Calculations on Pb6SeS5 [C2/m] with PET-OMat-S (machine-learned potential) yield a mean atomic volume of 27.6 Å³ per atom.
Calculations on NaH2OCl [Cmcm] (at 3 GPa) with DFT-PBEsol yield a mean atomic volume of 12.4 Å³ per atom.
With DFT-PBEsol, we obtain for tetragonal CaNbO6PbZr [P4mm, tetragonal] (at a pressure of 5 GPa) a mean atomic volume of 13.2 Å³ per atom.
With SevenNet-l3i5+D3(BJ) (machine-learned potential), we obtain for monoclinic ordered Zr0.5Ti0.5I4 [C2, monoclinic] ((100) biaxial strain, ε = -1%) a mean atomic volume of 37.0 Å³ per atom.